Calculated properties

According to DFT-r2SCAN, ScPd2Ga7 (I4/mmm, #139) (nonmagnetic calculation) has a formation energy from the elements of -0.50 eV atom⁻¹.
According to DFT-PBE, CrCo5Ge2 (P4/mmm, #123) has a largest local moment of 2.07 μ_B, a spontaneous magnetization of 1.00 T, an abs((N_↑ − N_↓)/(N_↑ + N_↓)) at EF of 6 % and a ferromagnetic stabilization energy relative to the lowest competing magnetic order of 65 meV per magnetic atom.
At the DFT-HSE06 level, SrLuAlO4 (I4mm, #107) shows a calculated smallest direct gap of 5.85 eV.
According to r2SCAN+rVV10, Cu13Ti5Se16 (Pmm2) has an atomic volume of 20.5 Å^3/atom.